Simulation summary

VMoCo3Ni (C2) by WC (remark: doubtful: it includes the strain energy of another functional's geometry) → ΔH_mix relative to VMoNi4 (C2/m) and VMoCo4 (C2/m) 7.683 meV per atom
VMoCo2Ni2 (C2) by PBE (remark: doubtful) → ΔH_mix relative to VMoNi4 (C2/m) and VMoCo4 (C2/m) 7.878 meV per atom